compound, system, method, remark, switching barrier [meV per 5-atom cell]
2D Ga2Se3 monolayer of the α-In2Se3 structure type, "biaxially strained by +2%, homogeneous polarization reversal with the lattice clamped", DFT (LDA), not checked against measurements, 69.24
1L α-In2Se3, "biaxially strained by +1%, homogeneous polarization reversal with the lattice clamped", DFT (PBEsol), not checked against measurements, 50.74